DFT results

Crystal; Space group; Case; Theory; Result
Cs3Rb2NpF9; P-3m1; -; r2SCAN+U; "size of the spin moment per neptunium atom with spin-orbit interaction included 2.45 Bohr magnetons; total spin magnetic moment with spin-orbit coupling 2.87 μB per formula unit"
Ni5Cu2Sb; I4/mmm; 121Sb Mössbauer spectrum; r²SCAN; "Sb IS vs. InSb 3.29 mm/s; antimony nuclear quadrupole coupling e²Qq 0.64 mm/s; principal EFG component Vzz at the Sb site -1.45 ×10²¹ V/m²; quadrupole asymmetry parameter for antimony 0.00"
Y12Co6Te; Im-3; -; r²SCAN; cell volume per atom 24.4 A^3/atom
AuInS2; P2/c; -; r²SCAN; cell volume per atom 22.6 A^3/atom
C10H6Ag2N10O6; C2/c; -; r2SCAN+rVV10; "elastic stiffness C11 50.9 GPa; elastic stiffness C12 25.1 GPa; elastic stiffness C13 16.2 GPa; elastic stiffness C22 39.3 GPa; elastic stiffness C23 21.5 GPa; elastic stiffness C33 30.6 GPa"
Rb2Cu3CoF12; P-1; -; r2SCAN+U; "E above hull 0.0 meV per atom; density 4.12 g cm⁻³"
NASICON-type CuTi2(PO4)3; -; -; r²SCAN; "abs(CQ) for Ti 0.607 MHz; max. NQR freq. (Ti) 0.130 MHz; principal EFG component Vzz at the P site 0.68 ×10²¹ V/m²; quadrupole asymmetry parameter for phosphorus 0.52"
Hg3PuS2Cl6; C2/m; -; HSE06; computed minimum direct band gap 2.09 eV